Calculated properties

We ran r²SCAN+rVV10 on cubic AgI(110) covered by tetragonal AgInTe₂(110) and found that its interfacial separation energy per unit area is 0.53 J/m2, its shortest interatomic distance across the interface is 2.70 angstrom and its interfacial dipole shift is -0.33 eV.
We ran DFT-r2SCAN on amorphous ZrO₂ covered by largely disordered HfRu, with 7 O/nm² at the interface (remark: a learned potential made the glass) and found that its vacuum WF of the gate electrode with the dielectric removed is 4.231 eV.
When cubic ZnSe(110) covered by hexagonal LaSeF(101̄0) is calculated with r²SCAN+rVV10, the work of separation (WoS) is 0.36 J/m2, the shortest interatomic distance across the interface is 1.95 angstrom and the interface dipole potential step ΔV is -0.65 eV.
We ran r²SCAN with HSE06 band edges on the Nb₃Au/Ga₂AsP(001) interface (remark: this method failed its lab check) and found that its n-type SBH is 0.98 eV and its p-type SBH is 0.83 eV.
When cubic La₂Sn₂O₇(100) covered by tetragonal Ag₂ZnSnS₄(001) is calculated with r²SCAN+rVV10, the shortest interatomic distance across the interface is 2.23 angstrom.
We ran r²SCAN+rVV10 on orthorhombic Sr₂PdO₃(001) covered by hexagonal Tb(0001) and found that its shortest interatomic distance across the interface is 2.13 angstrom and its interface dipole potential step ΔV is 0.66 eV.
When cubic SrSe(100) covered by cubic Rh(100) is calculated with r²SCAN+rVV10 (remark: this method failed a lab check: work of separation), the work of separation (WoS) is 1.68 J/m2.
When the junction between β-Al₀.₂₅In₀.₂₅Ga₁.₅O₃ and β-Al₀.₇₅In₀.₅Ga₀.₇₅O₃ on β-Ga₂O₃(2̄01) is calculated with a dielectric-dependent hybrid with spin–orbit coupling (remark: this method failed a lab check: barrier for holes), the valence-band offset (first layer minus the second layer) is -0.164 eV.
When an amorphous Sc₀.₅Si₀.₅O₁.₀₇N₀.₄₆/GaN gate stack is calculated with r²SCAN with hybrid band edges (remark: a learned potential made the glass; this method failed a lab check: barrier for electrons), the conduction-band offset (insulator minus the semiconductor) is 2.386 eV.
We ran r²SCAN+rVV10 on a vertical SnS/BiOBr heterostructure of monolayers and found that its areal binding energy is 13.47 meV/Å², its interlayer spacing is 3.449 angstrom and its potential step due to the interface dipole is 0.04 eV.
We ran r²SCAN+rVV10 on the cubic ZnTe(110)/tetragonal InGaAs₂(100) [zincblende (110)] interface, fit 3 (remark: this method missed its lab check) and found that its valence-band offset (film minus the substrate) is -0.17 eV and its conduction-band offset (film minus the substrate) is 1.18 eV.
We ran r²SCAN with hybrid band edges on an amorphous Be₀.₉Ga₀.₁O₁.₀₅/GaN gate stack (remark: a learned potential made the glass; this method failed a lab check: barrier for electrons) and found that its conduction-band offset (insulator minus the semiconductor) is 2.48 eV.